{"formula": "monoclinic Ca9Si4O16(O2)", "sg": "#4", "case": "(201) surface", "xc": "DFT (r2SCAN)", "surface energy [J/m2]": 1.17}
{"formula": "monoclinic AgReTe4", "sg": "#14", "xc": "r2SCAN+rVV10", "energy of formation [eV/atom]": -0.01}
{"formula": "trigonal AlSi2C2N", "sg": "#156", "xc": "r2SCAN+rVV10", "energy of formation [eV/atom]": -0.74}
{"formula": "triclinic Y7HfW7SiO32", "sg": "#1", "xc": "r2SCAN+U", "volume [Å³/atom]": 12.4}